thermal ALD of Ru on Ru(0001) using Ru(Me-amd)2(CO)2 and HCOOH, doses: 10 Pa for 2 s then 100 Pa for 10 s, with 5 s purges, Me-amd: N,N'-dimethylacetamidinate by a mean-field microkinetic model on r2SCAN+rVV10//rev-vdW-DF2 (worse than guessing on published processes) (remark: this model missed its lab check; the precursor already loosens a ligand as it lands; the model has no sink for the precursor's carbon, so any that stays limits growth) -> lowest temperature of the ALD window (scanned from 50 to 400 °C) 400 °C
MgZn3Se4 (P-43m), Li on Mg's site, an ordered alloy, with the pure elements as reservoirs by rev-vdW-DF2 with HSE06 band edges (remark: not checked against measurements) -> formation energy with Fermi level in mid gap 0.71 eV, most stable charge with Fermi level in mid gap -1 e
Zn2SnO4 (P4122) with 12.5% In substitution for Zn (3.1×10²¹ cm⁻³), uncharged dopants in a regular array, each next to 4 oxygen atoms, r2SCAN lattice as before doping, point symmetry 2 at the dopant, SOC ignored by HSE06 on r2SCAN geometries (remark: not checked against measurements; another form is close in energy, and other methods may prefer it) -> Fermi level above the conduction band edge (undoped host with as many electrons in rigid bands) 1.938 eV, density of states at the Fermi level (undoped host with as many electrons in rigid bands) 3.4e+21 per eV per cm³
reaction ZrCp2Cl2* → ZrCp2Cl* + Cl* on Al-terminated D023-ZrAl3(110) by r2SCAN+rVV10//rev-vdW-DF2 (remark: the same calculation in rev-vdW-DF2 missed its lab check; the barrier may be too low, as DFT didn't follow the whole path) -> activation barrier from the adsorbed reactant 0.43 eV, energy of the transition state relative to the gas-phase reactant -0.61 eV
a-SiC:H (42 at.% H, Si40C44H60), reaction Si-H + CH3OH → Si-OCH3 + H2 of one molecule with one Si-H bond, at one 1.49 Å bond picked as typical, with the attacked Si bonded to 1 H and 3 C, and the leaving H to 1 Si, with the molecule beside it, before it reacts by r2SCAN+rVV10 (remark: the glass is a bond-switching model) -> Bader charge of the attacked Si 2.76 e, Bader charge of the leaving H -0.67 e, Bader charge of the molecule's O -1.19 e, Bader charge of the transferred H 0.61 e
vitreous Y2O3, reaction Y-O + NH3 → Y-NH2 + H-O of one molecule with one Y-O bond, search over bonds of this kind, lowest result by r2SCAN+rVV10 (remark: barely checked against measurements; a learned potential made the glass; probably about 0.2 eV too low, to judge by coupled cluster on molecules; the search is unsure in glasses with a metal; the attacked bond doesn't fully break) -> transition-state energy (relative to the free gas and the empty glass) -0.21 eV
a-SiO2 (4.1 OH/nm²), etch step (*O)2SiF2 + H2O(g) + H2O(g) → (*O)SiF2(OH) + *OH + H2O(g) (H2O breaking the Si-O back bond, with a second H2O as the proton's relay; once the site has reacted with 1 HF), Si site with initial bond lengths Si-F 1.57, 1.58 Å and Si-O 1.60, 1.61 Å, breaking the 1.61 Å bond, 1.45 nm² cell by RPBE//r2SCAN+rVV10 (remark: not checked against measurements; one patch of a glass that a learned potential made; one site of one small amorphous model; the surface is metastable, as it has a lower form) -> co-adsorption energy of both molecules before reaction (negative if bound) -0.53 eV
gas-phase reaction of HfCl4 with CH3CH(CH3)OH to form Hf(CH3CH(CH3)O)Cl3 by proton transfer and HCl elimination by PW6B95-D3(BJ)//ωB97X-D3(BJ) (remark: the same calculation in ωB97M-V missed its lab check on activation energies) -> activation enthalpy at 298 K (from separated reactants, singlet path) -5.2 kJ/mol
gas-phase reaction Ga(triaz) → Ga + triaz, triaz: 1,3-diisopropyltriazenido by a collision-limit estimate on CCSD(T)//PBE0-D3(BJ) (remark: not checked against measurements; the program warned about an electronic state) -> log10 of an upper bound on the high-pressure rate constant in s⁻¹ (200 °C) -20.5, log10 of an upper bound on the high-pressure rate constant in s⁻¹ (300 °C) -13.9, log10 of an upper bound on the high-pressure rate constant in s⁻¹ (400 °C) -9.3
(001) SnF4 surface, top Sn atom (originally bonded to 6 F) carrying 3 tfac (the surface has 3 F fewer; tfac = trifluoroacetylacetonate), 1.65 nm² surface cell by r2SCAN+rVV10 (remark: a state may be metastable; crowded by its periodic images) -> Bader charge of the Sn atom 2.70 e, total Bader charge of the ligands -1.69 e, outward displacement of the Sn atom 2.18 Å, length of the Sn atom's shortest bond to the surface 2.15 Å, number of the Sn atom's remaining bonds to the surface 2
180°-rotated stack of CdI2-type monolayer ZnCl2 on monolayer PtS2 with AbC BaC registry, site order bottom to top, uppercase = anion, coherently strained layers by HSE06 on r2SCAN+rVV10 geometries (remark: not checked against measurements) -> theoretical band gap 2.68 eV
wurtzite Al0.67Sc0.33N(0001) film sandwiched between two Mo(110) electrodes under short-circuit boundary conditions, 8 cation planes thick, ordered alloy with zigzag chains of the rarer cation, bcc Mo strained to fit the film, single domain, with Ga in place of all the outermost cations at its top interface by r2SCAN+rVV10 (remark: not checked against measurements; an interface reacted) -> difference between the polarities in the two interfaces' mean electron barrier (polarized up minus down) 0.43 eV, energy difference between the polarities (polarized up minus down) -0.81 J/m², voltage on the top electrode that makes both polarities equally stable (to first order) 0.35 V
2-atom Mg cluster on θ-TaN(0001) terminated by one monolayer of NH in the next N positions, no reaction with the surface by RPBE (remark: the same calculation in r2SCAN+rVV10 missed its lab check; an idealized termination) -> energy of the heaped or upright form less the flat-lying form 0.47 eV
a-GaZnO (Ga:Zn = 1:1), O atom (of a hydroxyl; neighbours Ga at 1.88 Å (which has 4 O), Zn at 2.07 Å (5 O), Zn at 2.27 Å (5 O); H at 1.001 Å; 1.0 Å from the defect) at interstitial H (charge +1; as a hydroxyl; nearest metals Ga at 2.2 Å, Zn at 2.4 Å, Zn at 2.5 Å, Zn at 2.6 Å and Ga at 2.7 Å), broadening of 1 eV, energy axis shifted so the ZnO peak matches experiment by r2SCAN with a full core hole (remark: not checked against measurements; a learned potential made the glass) -> peak cross-section of the O K-edge absorption (the only peak) 1.50 Mb
aqueous [Ba(C2H4NO2)(OH)(H2O)6] complex, distorted dodecahedral, singlet, ligand bound by 1 carboxyl O; ligand, in any protonation state: glycinate by B3LYP-D4/C-PCM with no outer waters -> highest harmonic wavenumber 3845 cm-1
diamond cubic Si (Fd-3m), Ge on Si's site next to S on Si's site, charge +1, spin 1/2, about C3v symmetry by DD-PBE0 on HSE06 geometries -> net spin on all the Ge atoms 0.29 electrons, net spin on all the S atoms 0.05 electrons, net spin on all the Si atoms 0.65 electrons